## adsorbed Zn(C2H5)2 on Mo(110)
rev-vdW-DF2 results
remark: this method missed its lab check; some starts fell apart, so it may be short-lived
adsorption energy E_ads (negative = bound): -1.69 eV
E_f [reference phases: Zn(s), CH4(g), H2(g)]: 2.06 eV

## Ga(acac)3 adsorbed on α-cristobalite SiO2(101) with 4.9 single silanols per nm², molecularly adsorbed at 0.61 per nm²
r²SCAN+rVV10 results
remark: this method missed its lab check
adsorption energy (negative if bound): -1.44 eV